Calculated properties

| compound | symmetry | system | theory | result |
|---|---|---|---|---|
| silicon containing 10^19.6 gallium atoms per cm³ and grown at 1200 °C | - | - | HSE (25% exact exchange in Si, 33% in Ge) | acceptor level EA 0.0513 eV |
| As-doped ZnTe (10^17.9 cm⁻³) grown at 1000 °C with an anion share of 0.1 | - | - | VASP (PBEsol) | log10 of the free hole concentration p in cm⁻³ 18.36; decimal logarithm of the compensation charge density in cm⁻³ 14.73; log10 of the solid solubility limit in atoms/cm³ 20.55; thermodynamic supersaturation -1.22 eV |
| CsBaRh4Ge4 | P4/mmm | - | DFT-r2SCAN | E_f -0.66 eV/atom |
| YPt2Pb | No. 194 | (11-20) face | RPBE | ΔE_C (RPBE) 2.72 eV; energy of adsorption of CH3 (GGA-RPBE) 0.81 eV; RPBE adsorption energy of C relative to that of CH3 1.91 eV |
| RaPtCu | No. 194 | - | r2SCAN+rVV10 | ρ_calc 10.59 g/cm3; cohesive energy Ec 4.37 eV/atom; total DOS at the Fermi energy 0.431 per eV per atom |
| AlN: AlN with 3 N, 1 Sc and 1 Si added, and 2 Al removed, in charge state +1, structure 2be4e2 | - | - | DFT-r2SCAN | energy difference ΔE with respect to the starting configuration 0.06 eV |
| Ac2BiAs | P4/mmm | - | DFT-r2SCAN | E_f -1.47 eV/atom |
| YBiCl6 | No. 43 | - | r2SCAN+rVV10 | net magnetic moment μ 0.00 μB per atom |